{"formula": "MgTiPdIn", "sg": "P4mm", "xc": "r²SCAN", "volume dependence of the magnetic moment, ∂ln m/∂ln V": 0.43, "hydrostatic bulk modulus [GPa]": 85.2}
{"formula": "triclinic C₂₈H₂₄O₄S₄", "sg": "#2", "xc": "HSE06", "calculated electronic band gap [eV]": 3.90}
{"formula": "SrCu2Zn", "sg": "Pmmn", "xc": "r²SCAN", "volume-normalized absorption cross section of a small nanosphere in water (400–700 nm) [μm²/μm³]": 34, "volume-normalized absorption cross section of a small nanosphere in water (700–1350 nm) [μm²/μm³]": 3.1}
{"formula": "monoclinic AuBiSb₂", "sg": "#12", "xc": "r2SCAN+rVV10", "reflectivity (450 nm) [%]": 81, "reflectivity (550 nm) [%]": 83, "reflectivity (633 nm) [%]": 84, "reflectivity (650 nm) [%]": 84}